Simulation summary

PBEsol on HSE06 geometries gives a pair made of a C vacancy and vanadium substituting for Si in 4H-silicon carbide in P6₃mc (4H polytype, charge 0, spin 1/2, on the hexagonal site of C and the hexagonal site of Si, about Cs symmetry, nucleus: Si with 4 C at 1.87 to 1.90 Å, 3.13 Å from the atom with the most spin, mean of 4 alike) a N↑ − N↓ in the atom's Voronoi cell of 0.006 electrons. r2SCAN+rVV10 predicts that the band of the bend of OH bonded to Si (one mode per cell) at the reacting site after the step Zr-O-H* + Hf(NMe2)4 → Zr-O-Hf(NMe2)3* + HNMe2 (earlier: ZrCl4 binds at O-H and loses Cl as HCl, then H2O replaces the grafted group's Cl with OH, releasing HCl (three times)) on α-cristobalite SiO₂(101) slab bearing 4.9 single silanols (≡Si-OH) per square nanometer of surface (1.6 nm² cell) (remark: not checked against measurements; the product may have lower forms) has an out-of-plane IR intensity per cell of 11 km/mol. r²SCAN gives an O atom (bonded to 3 Ga; 2.91 Å from the defect) at an O vacancy (charge +2; the missing O was bonded to 3 Ga; nearest metals Ga at 1.8 Å, Ga at 2.1 Å, Ga at 2.4 Å, Ga at 2.8 Å and Ga at 3.3 Å) in amorphous Ga2O3 (remark: such values missed their lab check; a learned potential made the glass; the structure isn't a minimum in HSE06; includes a lasting rearrangement of the glass) a ¹⁷O C_Q of 5.35 MHz and a η (EFG) of 0.30. RPBE//rev-vdW-DF2 predicts that HCO(ads) → CH(ads) + O(ads) on Ti₅Si₃(0001) with mixed Si/Ti termination (remark: not checked against measurements; the program warned about an electronic state; an adsorbed atom has sunk below the surface) has a reaction energy at infinite separation of the adsorbed species of -2.16 eV. HSE06 predicts that a pair made of Fe substituting for Ga and As substituting for N (Fe_Ga–As_N) in gallium nitride (GaN) (charge 0, spin 5/2, about C3v symmetry, nucleus: Fe with 3 N at 1.95 Å and 1 As at 2.30 Å, part of the defect and with the most spin) (remark: transition-metal guests' couplings missed their lab check; the orbital term is left out, and may be large) has a ⁵⁷Fe hyperfine coupling constant A1 (principal values A1, A2, A3 in order of increasing magnitude) of -12.5 MHz, a ⁵⁷Fe principal HFCC (middle of the three by magnitude) of -12.5 MHz, a principal ⁵⁷Fe hyperfine coupling constant of largest magnitude of -14.3 MHz and a core-polarization contribution to the ⁵⁷Fe isotropic hyperfine coupling constant of -26.1 MHz. r2SCAN molecular dynamics gives the recoil ejection of HfCl from the surface of chlorinated m-HfO₂(1̄11) with 2.3 on-top Cl and 6.9 bridge-site Cl per nm² (kick along the outward normal to the group HfCl as a whole, which has 5 Hf-O and 1 Hf-Cl bonds to the surface and whose Hf lies 2.30 Å below the highest atom, 1.31 nm² cell at 0 K, one trajectory after a recoil of 22.82 eV, the departing fragment being the kicked atoms with any ligands that hung on them, less any that have broken away) an inward force on the departing fragment at 13.02 fs of 4.45 eV/Å, an inward force on the departing fragment at 23.43 fs of 5.60 eV/Å, an inward force on the departing fragment at 36.77 fs of 6.52 eV/Å, an inward force on the departing fragment at 51.66 fs of 7.25 eV/Å, an inward force on the departing fragment at 67.17 fs of 7.01 eV/Å and an inward force on the departing fragment at 85.72 fs of 5.48 eV/Å. LAK on r2SCAN geometries gives a Ga atom (bonded to 4 O at 1.79 to 1.96 Å) in a-InGaZnO (In:Ga:Zn = 4:1:1) (defect-free, quenched sample 7) (remark: such values missed their lab check; a learned potential made the glass) a nuclear quadrupole coupling constant C_Q of ⁷¹Ga of -33.2 MHz. r2SCAN+rVV10 gives the etch step (*Ge)SiH3 + H(g) → *Ge• + SiH4(g) (H• breaking the last Si-Ge back bond, from the Si side) on Ge(111) with one H on each top Ge atom (1.25 nm² cell) a zero-point energy correction to the reaction energy, from separated reactants to separated products of 0.17 eV. r2SCAN ΔSCF predicts that a Zn atom (neighbours O at 2.03, 2.06, 2.19 and 2.50 Å; H at 1.57 Å; nearest metal Zn at 2.72 Å; 1.57 Å from the defect) at interstitial H (charge -1; as H on metal; nearest metals Zn at 1.6 Å, Ga at 2.9 Å, In at 3.0 Å, Zn at 3.0 Å and In at 3.5 Å) in a-InGaZnO (In:Ga:Zn = 2:1:2) (remark: not checked against measurements; a learned potential made the glass; usually not the lowest form at this charge; without the cell's charged background, about 0.2 eV higher per unit of positive charge) has a ΔEB(Zn 2p) with respect to the pristine-film Zn average of 0.17 eV. rev-vdW-DF2 with spin-orbit coupling predicts that 6-layer WS₂ in AbA BcB CaC BcB CaC AbA stacking (sites lettered from the bottom, anions in capitals) (remark: not checked against measurements) has a VB edge position at Γ relative to E_vac on the upper side of -5.423 eV, a contribution of layer 1 from the bottom to the valence band maximum of 1 %, a contribution of layer 2 from the bottom to the valence band maximum of 10 %, a contribution of layer 3 from the bottom to the valence band maximum of 26 %, a contribution of layer 4 from the bottom to the valence band maximum of 29 % and a contribution of layer 5 from the bottom to the valence band maximum of 26 %. ωB97X-D3(BJ) gives the gas-phase protolysis YCp3 + N2H4 → Y(NH2NH)Cp2 + CpH an entropy of reaction at 298 K and 1 bar of 43.7 J/(mol K) and a ZPE contribution to the enthalpy of reaction of -8.2 kJ mol⁻¹. LDA + Landauer transport gives Co at the grain boundary of a Σ3 (112)[11̄0] symmetric tilt bicrystal of fcc Cu (substituting for Cu, 1.6 solute atoms per nm²) (remark: the same calculation in r2SCAN missed its lab check on pure metals' clean boundaries; the solute hardly binds there; the solute's site lies off the boundary plane; the functionals differ widely on the added resistance; what a magnetic solute adds depends strongly on the functional; may not be converged) a spin-up specific resistance of 0.236 fΩ m² and a RA_↓ of 0.711 fΩ m².